Simulation summary

Compound, Space group, Case, Theory, Electron-phonon coupling constant
Al5Ga4, R-3m, spin-orbit: if heavy, linear response in r2SCAN, 0.67
Zr2Nb2In, I4/mmm, -, linear response in r2SCAN, 0.76
Zr3AlC, Cmcm, -, linear response in r2SCAN, 0.41
NiAs-type aluminum phosphide, -, -, linear response in r2SCAN, 0.28
AlB2Li2, R-3m, spin-orbit: if heavy, linear response in r2SCAN, 0.78
Bi7Sm3, Immm, -, linear response in r2SCAN, 0.78
Mn5Si3-type Si3Zr5, P63/mcm, -, linear response in r2SCAN, 0.26
Ti3ON3, I-43m, -, linear response in r2SCAN, 0.56